Compound, Space group, System, Functional, Quadrupole coupling eQVzz/h of ²⁷Al [MHz], Net spin on the atom (in its Voronoi cell) [electrons]
α-Al2O3, "R-3c, #167", "Hg_Al defect, charge +1, spin 1, about C3 symmetry, nucleus: Al with 6 O at 1.83 to 2.03 Å, 2.82 Å from the atom with the most spin", DD-PBE0 on HSE06 geometries, 5.62, -0.007
wurtzite AlN, "P63mc, #186", "Y_Al-V_N associate, charge -2, spin 1/2, about Cs symmetry, nucleus: Al with 4 N at 1.86 to 1.90 Å, 5.3 Å from the atom with the most spin, mean of 2 alike", r2SCAN on HSE06 geometries, -3.03, 0.013